First-principles data

lithium (Li) in Im-3m, cubic | r²SCAN | phonon-limited resistivity at 300 K: 9.9 μΩ cm; vs measured: resistivity = 8.5 μΩ cm (bcc)
BIn3N4 in R-3m, rhombohedral | WC (remark: doubtful: the gap is so narrow that the bands may be inverted) | electron effective mass: 0.10 electron masses
K2MgZnF6 in Fm-3m | LDA | electron effective mass: 0.51 electron masses
boron suboxide (B6O) in R-3m, rhombohedral, -3% biaxial strain parallel to (0001) | revPBE (remark: doubtful) | hole mass (harmonic mean over directions): 0.562 m_e